First-principles data

Within HSE06 on r2SCAN+rVV10 geometries, polar orthorhombic Hf0.5Zr0.5O2 (space group 29) with cation-site La at 6.25% and compensating O vacancies on 1.56% of the O sublattice (uniform switching through the tetragonal structure, (111) film, ε_biax = -1%, one quasirandom Hf15Zr15La2O63 cell) (remark: the tetragonal structure is distorted) is found to have a computed Eg (at the transition state) of 5.1 eV.

wurtzite Al0.67Sc0.33N with Be on 18.8% of the cation sites and compensating vacancies on 6.25% of the N sites (stress-free, one quasi-random Al23Sc16Be9N45 cell) was studied in HSE06 hybrid DFT (remark: this method missed its lab check), where its computed Eg (counting any defect levels) equals 3.1 eV.

Within HSE06 on r2SCAN+rVV10 geometries, Sb-doped m-Hf0.5Zr0.5O2 (P21/c), 12.5 cat% Sb, with 3.12% compensating O vacancies (σ = 0, single SQS configuration, Hf14Zr14Sb4O62) (remark: not checked against measurements) is found to have a computed Eg (counting any defect levels) of 3.0 eV.

an antiparallel bilayer of HfSe2 in AbC AcB stacking (under a vertical pressure of 8 GPa, sites lettered from the bottom, anions in capitals) was studied in HSE06 on r2SCAN+rVV10 geometries (remark: not checked against measurements), where its computed Eg equals 1.2 eV.

Within r2SCAN meta-GGA, polar orthorhombic (Pca21) HfO2 with Ti on 3.12% of the cation sites (σ = 0, single SQS configuration, Hf31TiO64) (remark: not checked against measurements) is found to have a computed Eg (counting any defect levels) of 3.4 eV.

Within HSE06 on r2SCAN+rVV10 geometries, wurtzite GaN with Zr on 12.5% of the cation sites and compensating vacancies on 4.17% of the cation sites (stress-free, one quasi-random Ga40Zr6N48 cell, lowest unconstrained path found for polarization reversal in 48 formula units) is found to have a computed Eg (at the transition state) of 2.9 eV.

a perovskite SrTiO3/CaTiO3 (110) superlattice (P42mc symmetry, alternating blocks of 1 and 1 cation planes, mechanically free) was studied in r2SCAN+rVV10 (remark: not checked against measurements), where its computed Eg equals 2.6 eV.

wurtzite GaN with Sc on 16.7% of the cation sites ((0001) film at -1% biaxial strain, one quasi-random Ga40Sc8N48 cell, lowest unconstrained path found for polarization reversal in 48 formula units) was studied in HSE06 on r2SCAN+rVV10 geometries, where its computed Eg (at the transition state) equals 3.4 eV.

antipolar orthorhombic (Pbca) HfO2 with La on 6.25% of the cation sites and compensating vacancies on 1.56% of the O sites, with the dopants filling adjacent cation planes in turn, normal to the polar phase's c axis (fully relaxed Hf30La2O63 supercell) was studied in HSE06 on r2SCAN+rVV10 geometries (remark: not checked against measurements), where its computed Eg (counting any defect levels) equals 4.9 eV.

Within HSE06 on r2SCAN+rVV10 geometries, wurtzite-structure GaN with 33.3% of its cation sites occupied by Y ((0001) film, εxx = εyy = 0%, single SQS cell (Ga32Y16N48)) (remark: this method missed its lab check) is found to have a computed Eg (counting any defect levels) of 3.1 eV.

2D GeS (monolayer, SnS prototype) (under -2% uniaxial strain along the zigzag direction, armchair lattice constant fixed, relaxed from a polar initial structure) was studied in HSE06 on r2SCAN+rVV10 geometries (remark: not checked against measurements), where its computed Eg equals 2.3 eV.

layered hexagonal AlN doped with 8.33 cat% Gd, held flat (epitaxial constraint: wurtzite-phase (0001), biaxial strain +2%, single quasirandom configuration, Al44Gd4N48) was studied in HSE06 on r2SCAN+rVV10 geometries (remark: this method missed its lab check; 4f levels left out), where its computed Eg (counting any defect levels) equals 3.6 eV.

the polar Pca2₁ phase of Hf0.5Zr0.5O2 with 3.12 cat.% In and 3.12 cat.% Ta (zero stress, one Hf15Zr15InTaO64 SQS supercell, coherent switching path through the t-phase) was studied in HSE06 on r2SCAN+rVV10 geometries, where its computed Eg (at the transition state) equals 5.6 eV.

Within GGA-PBEsol, polar orthorhombic ZrO2 (space group 29) with cation-site B at 12.5% and compensating O vacancies on 3.12% of the O sublattice (σ = 0, single SQS configuration, Zr28B4O62) (remark: not checked against measurements; the polar phase is strongly distorted) is found to have a computed Eg (counting any defect levels) of 3.7 eV.

Te-doped monoclinic Hf0.5Zr0.5O2 (P21/c) with 3.12% of cation sites substituted (σ = 0, single SQS configuration, Zr16Hf15TeO64) was studied in HSE06 hybrid DFT (remark: not checked against measurements), where its computed Eg (counting any defect levels) equals 4.5 eV.

the 180° domain wall on (31-40) in wurtzite InN (an IDB* with a kink every 3½ cells, whose step moves those kinks, at +2% biaxial strain across the polar axis) was studied in HSE06 on r2SCAN+rVV10 geometries (remark: not checked against measurements; small changes of the gap are unreliable), where its computed Eg (of a single domain, on the supercell's k-mesh) equals 0.6 eV, its computed Eg (with the walls, on the supercell's k-mesh) equals 0.6 eV, its valence band edge relative to the single-domain value equals 0.00 eV and its conduction band edge relative to a single domain's equals 0.02 eV.

Within r2SCAN+rVV10, monoclinic (P21/c) ZrO2 with Gd on 6.25% of the cation sites and compensating vacancies on 1.56% of the O sites (clamped to the polar phase's (001) plane at 0% biaxial strain, in its own lowest orientation, one quasi-random Zr30Gd2O63 cell) (remark: not checked against measurements; 4f levels left out) is found to have a computed Eg (counting any defect levels) of 4.1 eV.

layered hexagonal Al0.75Sc0.25N doped with 8.33 cat% Ga, held flat (σ = 0, single SQS configuration, Al32Sc12Ga4N48) was studied in HSE06 on r2SCAN+rVV10 geometries (remark: this method missed its lab check), where its computed Eg (counting any defect levels) equals 3.1 eV.

rock-salt MgO with 1 Be for Mg in 16 formula units ((111) film at -1% biaxial strain, space group Cm) was studied in r2SCAN+rVV10 (remark: not checked against measurements), where its computed Eg equals 5.7 eV.

polar orthorhombic (Pca21) HfO2 with Sr on 3.12% of the cation sites and compensating vacancies on 1.56% of the O sites ((111) film at -2% biaxial strain, one quasi-random Hf31SrO63 cell) was studied in GGA-PBEsol (remark: not checked against measurements), where its computed Eg (counting any defect levels) equals 3.7 eV.

Within HSE06 on r2SCAN+rVV10 geometries, Mg-Si co-doped wurtzite AlN with 8.33% Mg and 8.33% Si on the cation sites ((0001) film, εxx = εyy = +2%, single SQS cell (Al40Mg4Si4N48)) (remark: this method missed its lab check) is found to have a computed Eg (counting any defect levels) of 4.6 eV.

the perovskite phase of CaHfO3 (epitaxial (110) film, 0% in-plane biaxial strain, P-1 symmetry) was studied in HSE06 on r2SCAN+rVV10 geometries (remark: not checked against measurements), where its computed Eg equals 6.1 eV.

Within DFT-LDA, monoclinic (P21/c) ZrO2 with Sr on 6.25% of the cation sites and compensating vacancies on 3.12% of the O sites (clamped to the polar phase's (001) plane at -2% biaxial strain, in its own lowest orientation, one quasi-random Zr30Sr2O62 cell) (remark: not checked against measurements) is found to have a computed Eg (counting any defect levels) of 3.4 eV.

polar orthorhombic (Pca21) HfO2 with Sc on 6.25% of the cation sites and compensating vacancies on 1.56% of the O sites ((001) film at +3% biaxial strain, one quasi-random Hf30Sc2O63 cell) was studied in r2SCAN meta-GGA (remark: not checked against measurements), where its computed Eg (counting any defect levels) equals 4.1 eV.

polar orthorhombic Hf0.5Zr0.5O2 (space group 29) with cation-site Y at 6.25% and compensating O vacancies on 1.56% of the O sublattice (0 GPa, one Hf15Zr15Y2O63 quasirandom supercell, spatially uniform +P to −P switching, cross-plane oxygen motion through Pbcm) was studied in HSE06 on r2SCAN+rVV10 geometries, where its computed Eg (at the transition state) equals 4.9 eV.

Within DFT-LDA, anatase TiO2 with 4 Al for Ti and 4 Ta for Ti in 8 formula units (lowest arrangement found, stress-free, space group P2/c) (remark: not checked against measurements) is found to have a computed Eg of 3.9 eV.

Within r2SCAN+rVV10, AlN in the flat-layer P6_3/mmc-type hexagonal structure (planarity imposed), with Ca on 8.33% and Si on 8.33% of cation sites (epitaxial constraint: wurtzite-phase (0001), biaxial strain +3%, single quasirandom configuration, Al40Ca4Si4N48) (remark: the same calculation in HSE06 missed its lab check) is found to have a computed Eg (counting any defect levels) of 3.5 eV.

Within HSE06 on r2SCAN+rVV10 geometries, orthorhombic Pca2₁ HfO2 ((011) film at -1% in-plane biaxial strain, single-domain switching, cross-plane oxygen motion through Pbcm) is found to have a computed Eg (at the transition state) of 6.0 eV.

Within optB86b-vdW, a bilayer heterojunction with a MoS2 top layer and a polar CuGaP2Se6 bottom layer (cells: 2×2 on 1×1, strained to fit: polar layer, polar-layer dipole: away from MoS2, contact side: Cu-free) (remark: not checked against measurements) is found to have a computed Eg of 0.9 eV.

wurtzite-structure GaN with 25% of its cation sites occupied by Sb (σ = 0, single SQS configuration, Ga36Sb12N48) was studied in r2SCAN+rVV10 (remark: the same calculation in HSE06 missed its lab check), where its computed Eg (counting any defect levels) equals 0.8 eV.

Within HSE06 on r2SCAN+rVV10 geometries, zinc blende ZnO with Cd on 25% of the cation sites (stress-free, one quasi-random Zn36Cd12O48 cell) (remark: this method missed its lab check) is found to have a computed Eg (counting any defect levels) of 1.9 eV.

Within DD-PBE0 on r2SCAN+rVV10 geometries, perovskite CaTiO3 with 2 Ca replaced by La and 2 Ti by Ga in a supercell of 8 formula units (one quasi-random cell, stress-free, space group Pm) (remark: not checked against measurements) is found to have a computed Eg of 3.9 eV.